At the ωB97M-V//PBE0-D3(BJ) level, gaseous Ru(triaz)3 (triaz: 1,3-diisopropyltriazenido) shows a ground-state spin multiplicity of 2.

According to PBE0-D3(BJ)/SMD//B3LYP-D4, the aqueous cleavage of the Si-Si bond of Si(OSiH3)2(SiH3)-SiH3 (a cluster model of silicon under its native oxide) by HF (3 further explicit waters, etchant at 1 mol/L, an alternative to the lowest path found, associative path) (remark: this method missed its lab check) has a Gibbs energy barrier at 25 °C (largest rise from the reactants or any minimum reached first) of 92.0 kJ/mol.

At the r2SCAN+rVV10 level, wurtzite AlN with Ca on 12.5% of the cation sites and compensating vacancies on 4.17% of the N sites (stress-free, one quasi-random Al42Ca6N46 cell) shows a mean Born effective charge of Al (perpendicular to c) of 2.52 e, a mean Born effective charge of Al (along c) of 2.67 e, a mean Born effective charge of Ca (perpendicular to c) of 2.28 e, a mean Born effective charge of Ca (along c) of 2.41 e, a mean Born effective charge of N (perpendicular to c) of -2.60 e and a mean Born effective charge of N (along c) of -2.75 e.

At the RPBE//rev-vdW-DF2 level, Al(N(CH3)2)3(ad) + RhCl3(ad) → Al(N(CH3)2)3Cl(ad) + RhCl2(ad) on RhAl(110) (Al/Rh-terminated) (remark: only an estimate, as no saddle converged) shows an activation barrier from the separately adsorbed reactants of 0.58 eV.